First-principles data

Ni₅Al₃ (Cmmm, no. 65), Al_Ni center, site multiplicity 2, site symmetry mmm, a < b | PBEsol + dilute-defect thermodynamics with r2SCAN vibrations (remark: not checked against measurements) | log₁₀ of the thermal-equilibrium defect concentration per lattice site at 400 °C at exact stoichiometry -4.0 | log10 of the equilibrium defect site fraction (per lattice site) at 400 °C, 0.2 at.% Al excess -2.7 | log10 of the equilibrium defect site fraction (per lattice site) at 400 °C, 0.2 at.% Ni excess -5.3
amorphous Ga-Zn oxide (Ga:Zn = 5:1), O atom (neighbours Ga at 1.85 Å (which has 4 O), Ga at 1.87 Å (4 O), Ga at 2.03 Å (4 O); 2.97 Å from the defect) at an O vacancy (charge +2; the missing O was bonded to 3 Ga and 1 Zn; nearest metals Ga at 1.9 Å, Zn at 2.4 Å, Ga at 2.4 Å, Ga at 2.5 Å and Ga at 3.2 Å) | r2SCAN (remark: such values missed their lab check; a learned potential made the glass) | C_Q(¹⁷O) 5.66 MHz | quadrupole asymmetry parameter η 0.05
gaseous TaCl4(OAc), name: (acetato)tetrachlorotantalum | ωB97X-D3(BJ) | shortest centre–ligand Ta–Cl bond distance 2.270 angstrom | largest Ta–Cl separation between centre and ligand 2.320 angstrom | central atom–ligand distance d(Ta–O) 2.146 angstrom | smallest Cl–Ta–Cl bond angle 93 degrees | largest ∠Cl–Ta–Cl 170 degrees | min ∠Cl-Ta-O 85 degrees
tetragonal (P42/nmc) ZrO2 with Ce on 6.25% of the cation sites, clamped to the polar phase's (001) plane at +1% biaxial strain, in its own lowest orientation, one quasi-random Zr30Ce2O64 cell | r2SCAN+rVV10 (remark: not checked against measurements) | smallest pseudocubic lattice constant 5.078 angstrom | pseudocubic lattice parameter b_pc, with a_pc ≤ b_pc ≤ c_pc 5.139 angstrom | max(a_pc, b_pc, c_pc) 5.341 angstrom
m-HfO₂(010) with TiN(001) top and bottom electrodes and 3.7 additional O atoms per nm², O atom (bonded to 1 Ti at 1.82 Å and 1 Hf at 1.95 Å with an angle of 119°; 1.9 Å into the monoclinic HfO2(010) from the electrode's outer plane) in a stack | PBEsol ΔSCF on r2SCAN geometries (remark: atoms' shifts narrowly missed their lab check; one small model of the interface; the shift's zero is unsure by a few tenths of an eV) | O 1s core-electron binding energy shift (ΔCEBE), zeroed at the mean 3 to 5.5 Å from the metal in the monoclinic HfO₂(010) layer -0.89 eV | O 1s binding energy shift due to initial-state effects, relative to the line averaged over the region of monoclinic HfO₂(010) lying 3 to 5.5 Å from the metal -0.22 eV | O 1s final-state shift in BE vs. the average 3–5.5 Å from the metal in m-HfO₂(010) -0.67 eV
rutile TiO2 with 2 Gd for Ti and 1 O vacancy in 12 formula units, lowest arrangement found, stress-free, space group P1, the ideal rutile cell's axes a ≤ b, single domain at 0 K and fixed strain | PBEsol (remark: the same calculation in r2SCAN+rVV10 missed its lab check; the rutile cell is partly reconstructed; the rutile cell can't hold a distortion that may lower it; the cell is polar, so this may be a frozen ferroelectric's response; undoped rutile TiO2 comes out much too soft) | average total (electronic + ionic) dielectric constant 45.8 | zero-frequency relative permittivity along a 33.7 | ε_b(0) 38.0 | total (ionic + electronic) dielectric constant in the c direction 65.8
otherwise H-terminated Si(110), reaction SiH3* + H* → SiH2* + H2(g) (elimination from an adsorbed fragment; the group's H leaves with the other site's H) at two bonded surface atoms (Si-SiH3 and Si-H), 1.25 nm² supercell | HSE06-D3(BJ)//r2SCAN+rVV10 (remark: not checked against measurements; the path's product lies well above the lowest) | reaction energy to the separated products 2.57 eV | ΔE_rxn (adsorbed products, before desorption) 2.47 eV | energy required to desorb the gaseous product 0.10 eV
H interstitial close to the Si(001)/Si₂N₂O interface, 4.5 Å from interface 2 in a-Si₂N₂O, bonded to 1 N for q = +1 and to 2 Si for q = -1 | r2SCAN (remark: one site in one model; one charge is only metastable; its depth differs with its charge; the same calculation in HSE06 missed its lab check) | trap energy E_T − E_V for the +1/0 transition, referenced to the Si valence band 3.58 eV | trap energy E_T − E_V for the +1/-1 transition, referenced to the Si valence band 1.61 eV